Calculated properties

O vacancy in the near-interface region of amorphous Al2O3 on a single WSe2 layer, 3-coordinated site (all Al) in amorphous Al2O3, 2.5 Å away from interface 2 / TASK (remark: one site in one model; one charge is only metastable; the same calculation in HSE06 missed its lab check) / transition level above valence band of monolayer WSe2 (+1/0) -0.04 eV